DFT results

r²SCAN gives an O atom (bonded to 3 In and 1 Zn; 3.81 Å from the defect) at interstitial H (charge +1; as a hydroxyl; nearest metals In at 2.8 Å, Zn at 2.9 Å, In at 3.0 Å, Zn at 3.0 Å and In at 3.1 Å) in low-density non-crystalline InGaZnO4 (mass density 5.24 g/cm³) (remark: not checked against measurements; a learned potential made the glass; includes a lasting rearrangement of the glass; without the cell's charged background, about 0.2 eV higher per unit of positive charge; with the core hole its sign may differ) a ΔEB(O 1s, initial state) with respect to the pristine-film O average of -0.55 eV and an initial-state ΔBE(O 1s) vs. the same atom without the defect of -0.32 eV.